With DFT-r2SCAN, we obtain for Ag2InF6 in P42/mnm, tetragonal a volume per atom of 15.1 Å3/atom.
With Boltzmann equation in the hybrid HSE06, we obtain for YBO3 in Cmcm a fractional contribution of the wave-like channel to κph at T = 300 K (BTE, HSE06 force constants) of 5.80 %, a κph anisotropy ratio (max/min, 300 K, HSE06-BTE) of 1.56, a HSE06-BTE phonon thermal conductivity at 300 K, minimised over all directions of 5.91 W/mK, a mean relative phonon linewidth at 300 K (HSE06) of 1.7 % and a κl,avg (HSE06, T = 300 K) of 7.25 W/mK.